First-principles data

Compound & Symmetry & System & Theory & Remark & Defect formation enthalpy ΔHf [eV] \\
\hline
Cu7Rh & Fm-3m & neutral C interstitial (C_i), supercell size: 32 atoms, chemical potential limit: Rh-rich & PET-OMat-S (machine-learned potential) & - & 1.55 \\
In4NP3 & P3m1 & neutral P-site vacancy (V_P) (site 1 of 3), supercell size: 32 atoms, reference: pure elements & DFT (r2SCAN) & - & 2.40 \\
In2Ir2Sr & P4/nmm & neutral antisite In on the Ir sublattice (In_Ir) (4-fold site), supercell size: 30 atoms, reference: pure elements & DFT (r2SCAN) & - & 0.12 \\
ordered KNa0.5Li0.5Te & P-4m2 & neutral Li-site vacancy (V_Li), supercell size: 48 atoms, reference: pure elements & r2SCAN+D3(BJ)-ATM & - & 2.66 \\
Sn3Y10As3 & P-62m & neutral H interstitial (H_i), supercell size: 32 atoms, reference: pure elements & AM05 & doubtful: it includes the strain energy of another functional's geometry & -0.66 \\
Sn3Ge7Si2 & C2 & neutral Sn-site vacancy (V_Sn) (next to 3 Ge and 1 Sn), supercell size: 36 atoms, reference: pure elements & SCAN & doubtful: it includes the strain energy of another functional's geometry & 1.44 \\
Zn2HgPbTe4 & Pmm2 & neutral antisite Hg on the Pb sublattice (Hg_Pb), supercell size: 32 atoms, reference: pure elements & hybrid DFT (HSE06) & doubtful: it includes the strain energy of another functional's geometry & -0.24 \\
glaserite K1.5Na0.5SO4 & - & neutral H interstitial (H_i), supercell size: 28 atoms, reference: pure elements & PET-OMat-S+D3(BJ) (machine-learned potential) & - & 2.24 \\
La2Ga2Sn & P4/mbm & neutral La-on-Ga antisite, 30-atom cell, from the pure elements & DFT (r2SCAN) & - & 2.20 \\
SnHfS2Te2 & P3m1 & neutral Sn-site vacancy (V_Sn) (next to 6 S), supercell size: 36 atoms, reference: pure elements & OFR2 & doubtful: it includes the strain energy of another functional's geometry & 5.98 \\
ordered In0.6Al0.4P0.8Sb0.2 & Cm & neutral Al-site vacancy (V_Al) (next to 1 P and 3 Sb), supercell size: 30 atoms, reference: pure elements & WC & doubtful: it includes the strain energy of another functional's geometry & 2.32 \\
Ba2Pd3AuSn4 & P-4m2 & neutral Sn vacancy (site 1 of 3), 30-atom cell, from the pure elements & vdW-DF2 & doubtful: it includes the strain energy of another functional's geometry & 0.50 \\
MnIn4CuSe8 & R3m & neutral In-site vacancy (V_In) (6-fold site), supercell size: 28 atoms, reference: pure elements & DFT (LDA) & doubtful: it includes the strain energy of another functional's geometry & 2.82 \\
RbK4CuSb2 & R-3m & neutral O interstitial, 32-atom cell, from the pure elements & MACE-MPA-0 (machine-learned potential) & - & -2.65 \\
TaZr3Hf3N8 & R-3m & neutral Hf-site vacancy (V_Hf), supercell size: 30 atoms, reference: pure elements & vdW-DF3-opt1 & doubtful: it includes the strain energy of another functional's geometry & 4.59 \\
ordered In0.75Ga0.25As & P-4m2 & neutral antisite In on the Ga sublattice (In_Ga), supercell size: 32 atoms, reference: pure elements & DFT (r2SCAN) & - & 0.00 \\
NbNi2 & I4/mmm & neutral Nb vacancy, 27-atom cell, Ni-rich & mBEEF & doubtful: it includes the strain energy of another functional's geometry & 2.92 \\
Cu2InAlO4 & C2/m & neutral In vacancy, 32-atom cell, from the pure elements & hybrid DFT (HSE06) & doubtful: it includes the strain energy of another functional's geometry & 5.73 \\
Ti4Si2CN & P-3m1 & neutral Ti-site vacancy (V_Ti) (next to 3 N), supercell size: 32 atoms, reference: pure elements & DFT (PBEsol) & doubtful & 3.52 \\
Ga2Ba3 & P4/mbm & neutral Ga-site vacancy (V_Ga), supercell size: 40 atoms, chemical potential limit: Ba-rich & DFT (PBEsol) & - & 0.06 \\
ordered Mg2Sn0.5Si0.5O4 & C2/m & neutral O-site vacancy (V_O) (next to 3 Mg and 1 Sn), supercell size: 28 atoms, reference: pure elements & DFT (r2SCAN) & - & 4.82 \\
Ga7P2As5 & Cm & neutral As-on-P antisite (site 2 of 2), 28-atom cell, from the pure elements & hybrid DFT (HSE06) & doubtful: it includes the strain energy of another functional's geometry & 0.11 \\
Pd2AuBi4 & R-3m & neutral Pd-on-Au antisite, 28-atom cell, from the pure elements & r2SCAN+D3(BJ) & - & -0.32 \\
Sc4SnC2Se & P-6m2 & neutral Sn-on-Se antisite, 32-atom cell, from the pure elements & OFR2 & doubtful: it includes the strain energy of another functional's geometry & 3.86 \\